First-principles data

r²SCAN+U, with a whole hole predicts that Gd3CuO6 (P-1) (element: O, hole: whole) has an O K-edge first inflection point (r2SCAN+U) of 527.6 eV, a r2SCAN+U first-peak energy in O K-edge XAS of 528.02 eV, a r²SCAN+U photoabsorption cross section σ at the first maximum of the oxygen K edge of 0.351 Mb and an E_peak of the most intense O K-edge NEXAFS feature (r2SCAN+U) of 536.9 eV. DFT-PBEsol predicts that PdLi2Ge (F-43m, cubic) has a G-modulus of 39 GPa and an E-modulus of 100 GPa. AMSET without the carriers' screening of phonons (r²SCAN's bands fitted to HSE06's, with spin-orbit coupling) gives AgBaTeF (P4/nmm, tetragonal) an AMSET hole drift mobility at T = 600 K of 7 cm² V⁻¹ s⁻¹, a maximum p-type power factor at 600 K from AMSET of 2.7 μW/(cm K²), a thermoelectric power from AMSET for 10¹⁹ holes/cm³ at 600 K of 354 μV K⁻¹, a peak p-type ZT at 600 K with an assumed lattice thermal conductivity of 0.15, a μ_h (AMSET, 600 K, second-best axis) of 11 cm² V⁻¹ s⁻¹ and a polar optical phonon scattering rate of holes in the pure crystal at 600 K of 343.0 per ps. DFT-r2SCAN gives NbSc3P2 (Pmc21, orthorhombic) a G-modulus of 69 GPa and an E-modulus of 174 GPa.